Computed values

hexagonal LiIr₂Sn₃ (P6₃/mmc); DFT (r2SCAN); bulk modulus K: 137 GPa
tetragonal Zr₃Si₂ (P4/mbm); DFT-PBEsol; bulk modulus K: 142 GPa
GaGeSe (P63mc); r2SCAN+rVV10; bulk modulus K: 38 GPa
orthorhombic NaMg₂AlS₄ (Pmn2₁); r2SCAN+rVV10; bulk modulus K: 53 GPa
tetragonal Sc₈O₅N (P4/mmm); DFT-PBEsol; bulk modulus K: 157 GPa
trigonal ZnBe₃Se₄ (P3m1); r2SCAN+rVV10; bulk modulus K: 76 GPa
cubic La₃AlO (Pm3̄m); DFT (r2SCAN); bulk modulus K: 71 GPa
tetragonal CoAl₄Ge (I4/mcm); DFT-PBEsol; bulk modulus K: 104 GPa
monoclinic Ag₃Ru₄Te₈SeCl (Pm); DFT (r2SCAN); bulk modulus K: 90 GPa
Na2TiSe3 (C2/m); r2SCAN+rVV10; bulk modulus K: 42 GPa
tetragonal HfTi₂TaN₄ (P4/mmm); DFT (r2SCAN); bulk modulus K: 304 GPa
rhombohedral Ba₃Ir₂O₉ (R3m); DFT (r2SCAN); bulk modulus K: 72 GPa
tetragonal Ca₂Pd₁₂Cd₂BN (P4̄m2); DFT (r2SCAN); bulk modulus K: 143 GPa
monoclinic Sm₂Gd₂Cu₂TiO₁₀ (P2₁/c); r2SCAN+U; bulk modulus K: 158 GPa
rhombohedral Ti₃B₄C (R3̄m); DFT (r2SCAN); bulk modulus K: 257 GPa
monoclinic NaNO (P2₁/c); r2SCAN+rVV10; bulk modulus K: 50 GPa
monoclinic CoNiAs₄ (P2₁/c); DFT (r2SCAN); bulk modulus K: 133 GPa
GaN (I432); DFT (r2SCAN); bulk modulus K: 123 GPa [observed: GaN (wurtzite, P63mc): bulk modulus 187 GPa (high-pressure X-ray diffraction)]
Si3BC3N (R3m); DFT-PBEsol; bulk modulus K: 186 GPa
CoHfTe (F-43m); DFT (r2SCAN); bulk modulus K: 135 GPa
monoclinic CsPbSb (C2/m); DFT (r2SCAN); bulk modulus K: 15 GPa
triclinic Dy₄Mg₂ZrGeO₁₂ (P1̄); r2SCAN+rVV10; bulk modulus K: 177 GPa
orthorhombic BiIrSe₃ (Pnma); r2SCAN+rVV10; bulk modulus K: 58 GPa
hexagonal sodium titanium disulfide (P6₃/mmc); DFT (r2SCAN); bulk modulus K: 63 GPa
BaCdGeS4 (Ama2); r2SCAN+rVV10; bulk modulus K: 38 GPa
CsAsO3 (P-421c); DFT (r2SCAN); bulk modulus K: 20 GPa
orthorhombic ScMgB₄ (Pmma); DFT (r2SCAN); bulk modulus K: 175 GPa
trigonal TmZr₂Pt₂AgSn₃ (P3m1); r2SCAN+rVV10; bulk modulus K: 124 GPa
orthorhombic LaCdScO₄ (Pnma); DFT (r2SCAN); bulk modulus K: 149 GPa
tetragonal ScZrNi₄B₄C₂ (P4/mmm); DFT (r2SCAN); bulk modulus K: 222 GPa
rhombohedral Sr₆HoSc(BO₃)₆ (R3̄); DFT (r2SCAN); bulk modulus K: 80 GPa
Cs4SeCl2 (Cmmm); r2SCAN+rVV10; bulk modulus K: 7 GPa